Computed values

According to r2SCAN+rVV10, Zn3PI3 in Pm, No. 6 has an E_f of -0.54 eV/atom.
According to r2SCAN+rVV10, BaIn2Sb2 in R-3m, No. 166 has an E_f of -0.66 eV/atom.
At the r2SCAN+rVV10 level, C10H11F4N3O6 in C2 shows an E_f of -0.74 eV/atom.
At the r²SCAN level, NdNiSn in Pnma, No. 62 shows an E_f of -0.65 eV/atom.
At the r²SCAN level, Nb4AlSnC2 in P-6m2, No. 187 shows an E_f of -0.53 eV/atom.
According to r2SCAN+rVV10, C8H8ClNO2 in P21 has an E_f of -0.28 eV/atom.
At the r²SCAN level, ScNiZn3 in Pm-3m, No. 221 shows an E_f of -0.35 eV/atom.
At the r2SCAN+rVV10 level, BeICl in C2/m shows an E_f of -1.15 eV/atom.
At the r²SCAN level, FePd14Al in P4/mmm, No. 123 shows an E_f of -0.21 eV/atom.
According to r²SCAN, CaAgAs in Pnma, No. 62 has an E_f of -0.89 eV/atom.
According to r²SCAN, Cr6AlSi in Pm-3 has an E_f of -0.05 eV/atom.
According to r²SCAN, AgAu2Zn6 in C2/m has an E_f of -0.11 eV/atom.
According to r²SCAN, Sr3Tl2Pb in Cmmm, No. 65 has an E_f of -0.57 eV/atom.
At the r²SCAN level, La2NiGa12 in P4/nbm, No. 125 shows an E_f of -0.47 eV/atom.
According to r2SCAN+U, Mg2TaWO6 in R3, No. 146 has an E_f of -2.75 eV/atom.
At the r²SCAN level, PdTi4S8 in F-43m, No. 216 shows an E_f of -1.37 eV/atom.